First-principles data

DFT (r2SCAN) predicts that one additional Ir atom in normal-density a-SiO2 (bond-switching model) (q = +2, ensemble mean over amorphous models, lowest-energy site in each) (remark: this method missed its lab check; the glass is a bond-switching model) has a distance from Ir to its nearest atom of 2.06 Å.
DFT (PBEsol) gives Ir on W's site at the ⟨100⟩ edge dislocation in W in Im-3m (Burgers vector ⟨100⟩, line along ⟨011⟩, glide plane (011), one defect per 8.9 Å of line) a distance from Ir to its nearest atom (at the core) of 2.56 Å, a Löwdin charge of Ir (at the core) of 0.30 e, a distance of its best site from the core's centre of 1.7 Å and an excess Voronoi volume of its best site in the clean core of -5.7 %.
DFT (r2SCAN) gives an extra Ir atom in porous organosilicate dielectric (SiCOH) with 2 CH3 : 3 Si (q = 0, ensemble mean over amorphous models, lowest-energy site in each) (remark: this method missed its lab check; the glass is a bond-switching model) a distance from Ir to its nearest atom of 1.69 Å.